DFT results

At the SevenNet-0 (machine-learned potential) level, a (100) slab of intermetallic Nb2RhCo2 (space group P4/mbm) (t_film = 13.5 Å) shows a γ_surf of 2.02 J m⁻².
At the HSE06 level, a (11-20) slab of titanium indium tin carbide (Ti4InSnC2) (space group P-6m2) (t_film = 6.2 Å) (remark: doubtful: it includes the strain energy of another functional's geometry) shows a γ_surf of 2.30 J m⁻².
At the HSE06 level, the (010) surface of AgZnInSe3 (space group Cm) (6.2 Å film) shows a γ_surf of 0.33 J m⁻².
According to PET-OMat-S (machine-learned potential), a (11-20) slab of Ga4 N1 P3 (space group P3m1) (t_film = 3.7 Å) has a γ_surf of 0.33 J m⁻².
According to vdW-DF3-opt1, a (010) slab of potassium strontium zinc sulfide (K2SrZn2S4) (space group C2/m) (t_film = 8.0 Å) (remark: doubtful: it includes the strain energy of another functional's geometry) has a γ_surf of 0.66 J m⁻².
At the r²SCAN+D3(BJ)-ATM level, a (110) slab of N2 O1 Zr2 (space group C2/m) (t_film = 11.7 Å) shows a γ_surf of 2.14 J m⁻².
At the PET-OMat-S (machine-learned potential) level, a (100) slab of cesium vanadium sulfide (CsVS3) (space group P-1) (t_film = 10.3 Å) shows a γ_surf of 0.12 J m⁻².
According to MS-PBEl, a (100) slab of yttrium scandium antimonide (YScSb) (space group P4/nmm) (t_film = 10.7 Å) (remark: doubtful: it includes the strain energy of another functional's geometry) has a γ_surf of 1.16 J m⁻².
According to r²SCAN, a (10-10) slab of intermetallic Sc2Fe3Cu (space group P63/mmc) (t_film = 12.5 Å) has a γ_surf of 1.79 J m⁻².
At the PET-OMat-S (machine-learned potential) level, a (010) slab of strontium gold tin sulfide (SrAu2SnS4) (space group I222) (t_film = 19.0 Å) shows a γ_surf of 0.30 J m⁻².
According to r²SCAN, a (11-20) slab of intermetallic Ni2AgAl3 (space group P3m1) (t_film = 4.2 Å) has a γ_surf of 1.52 J m⁻².
According to r²SCAN, a (11-20) slab of scandium copper selenide (ScCuSe2) (space group P3m1) (t_film = 11.7 Å) has a γ_surf of 0.58 J m⁻².